Computed values

crystal  space group  system  experiment  method  remark  result
MgFeCu2  P4/nmm  -  -  r2SCAN meta-GGA  the magnetic order is undecided  maximum local magnetic moment 3.04 μ_B; saturation magnetization 0.61 T; modulus of the electron spin polarization P(E_F) 26 %; magnetic energy difference ΔE = E_other − E_FM (lowest-energy other order) 0.0 meV per magnetic atom
monoclinic ZrAg3Si  C2/m  -  -  r2SCAN meta-GGA  -  ρ 8.39 g/cc; energy relative to competing phases 135 meV atom⁻¹; E_coh 4.05 eV/atom; N(E_F) 0.42 per eV per atom
brezinaite (Cr3S4)  -  -  density 4.16 g/cm³  r2SCAN meta-GGA  -  ρ 4.02 g/cc; energy relative to competing phases -10 meV atom⁻¹; N(E_F) 0.19 per eV per atom
trigonal lithium hexafluorotitanate  P-31c  -  -  HSE06 hybrid DFT  -  calculated direct band gap 7.12 eV
tetragonal TaFeAl2  P4/nmm  spin polarisation off  -  r2SCAN meta-GGA  -  ρ 8.17 g/cc; E_coh 5.06 eV/atom; N(E_F) 0.532 per eV per atom
Zn4CO  P1  -  -  r2SCAN meta-GGA  -  ρ 5.93 g/cc; energy relative to competing phases 96 meV atom⁻¹; E_coh 3.17 eV/atom; N(E_F) 0.13 per eV per atom
monoclinic CuZn2O3  Pm  -  -  r2SCAN meta-GGA  -  cell volume per atom 11.3 Å³ per atom
C20H18O2N4  C2/m  -  -  G0W0 from r²SCAN, before the exciton  -  calculated G₀W₀ quasiparticle gap (excitonic effects neglected) 2.40 eV
rhombohedral potassium cyanide  R3m  -  KCN (cubic, Fm-3m): bulk modulus 14.3 GPa (single crystal, 298 K, derived from single-crystal elastic constants)  r2SCAN meta-GGA  -  B_0 21 GPa
orthorhombic Ga2HfO5  Pnnm  -  -  r2SCAN meta-GGA  -  ρ 6.08 g/cc; energy relative to competing phases 101 meV atom⁻¹; E_coh 5.91 eV/atom
Ni2O  Imma  -  -  r²SCAN+U  -  maximum local magnetic moment 1.26 μ_B; saturation magnetization 0.74 T; modulus of the electron spin polarization P(E_F) 75 %; magnetic energy difference ΔE = E_other − E_FM (lowest-energy other order) 6 meV per magnetic atom
tetragonal Ir4GaAl2  I4/mmm  -  -  r2SCAN meta-GGA  -  magnetization M 0.00 μ_B/atom